{"compound": "α-cristobalite SiO2(101) with 4.9 Q³ silanols/nm²", "system": "O atom (in C2H4O; bonded to C, and to Si of the surface) of reacted MeCHO (turned into C2H5O2 (with OH from the slab, on Si)), areal coverage of 0.61 per square nanometer", "method": "HSE06 ΔSCF on r2SCAN+rVV10 geometries", "remark": "its lab check passed, but had no case like this; other products may be lower", "core-level O 1s binding energy (from the vacuum level of the adsorbate-free surface, calibrated to one measured line) [eV]": 537.86, "core-level O 1s binding-energy shift (relative to the substrate's own line) [eV]": -0.09}
{"compound": "hydroxylated monoclinic HfO2(-111), with 2.3 terminal OH and 2.3 bridging OH per nm²", "system": "surface O atom (bonded to Mo of the adsorbate; accepting an H bond from O; 0.7 Å above the adsorbate-free surface's top heavy atom) beside the adsorbed product of the step O-H* + MoOCl4 → O-MoOCl3* + HCl, coverage 0.76 per nm²", "method": "r2SCAN ΔSCF on r2SCAN+rVV10 geometries", "remark": "its lab check passed, but had no case like this; the product may have lower forms", "core-level O 1s binding energy (from the vacuum level of the adsorbate-free surface, calibrated to one measured line) [eV]": 536.01, "core-level O 1s binding-energy shift (relative to the substrate's own line) [eV]": 0.81, "initial-state part of the O 1s shift (relative to the substrate's own line) [eV]": 1.21, "final-state (screening) part of the O 1s shift (relative to the substrate's own line) [eV]": -0.40}